crystal  system  theory  remark  electron affinity [eV]
tungsten(IV) selenide  2D sheet, +2% biaxial strain in its plane  HSE06 hybrid DFT  -  3.65
bismuth tellurium chloride  2D sheet, +1.6% uniaxial strain along a shortest lattice vector, other dimensions held  SCAN  doubtful  4.21
dibismuth triselenide  2D sheet  PBE+D3(BJ)  -  4.99
HfZrSe4  2D sheet  GGA-PBE  -  5.06
Si3C5  2D sheet, -0.8% biaxial strain in its plane  r2SCAN meta-GGA  doubtful  4.16
In2Sb2S3Te3  2D sheet  AM05  doubtful  4.66
diantimony trisulfide  2D sheet  DFT-LDA  -  4.48
WMoS4  2D sheet, on the lattice of WMoSe4  GGA-PBE  -  4.74
InGaS2  2D sheet  r2SCAN+D3(BJ)  doubtful  4.35
Ge2SSe  2D sheet  GGA-PBE  -  3.36
SbRhS4  2D sheet  DFT-LDA  -  5.71
ZnMgO2  sheet  GGA-PBE  -  3.48
AlS  sheet  SCAN  -  3.91
Ga3Te2Se  2D sheet, +4.5% biaxial strain in its plane  r2SCAN+rVV10  doubtful  4.25
ZrPtS2Se2  2D sheet, +3% uniaxial strain along a shortest lattice vector  HSE06@PBE  doubtful  5.07
Si3H  2D sheet, -1% biaxial strain in its plane  DFT-LDA  -  3.87